With sX-LDA, we obtain for VTaCs2Cl12 in P2/m (remark: doubtful: it includes the strain energy of another functional's geometry) an excess enthalpy over a mechanical mixture of C2/m CsVCl6 and C2/m CsTaCl6 of 1.099 meV/atom.
With SCAN+rVV10, we obtain for a (010)-oriented surface of CdLiCsO2 in P-1 (thickness t = 5.6 Å) a calculated band gap Eg of 1.8 eV.
Calculations on Ni substituting for Pt in LaPtPdIn in P-6m2 (1 in 8) with DFT (PBEsol) yield a N(E) within ~0.4 eV of EF of 0.495 states/eV per atom.
Calculations on SnAu2 in I4/mmm with TASK yield a N(E) within ~0.2 eV of EF of 0.265 states/eV per atom and an average vF of 11.74 10⁵ m/s.